Calculated properties

A neutral Co vacancy (V_{Co}) in NiCoRu2 [P-6m2, No. 187] (36-atom cell, from the pure elements) was studied in PBEsol, where its E_f equals 2.37 eV.

Neutral P on the Ni site (P_{Ni}) in NiCs2P2S6 [P2_1/c, No. 14] (44-atom cell, from the pure elements) was studied in PET-OMat-S (machine-learned potential), where its E_f equals 1.03 eV.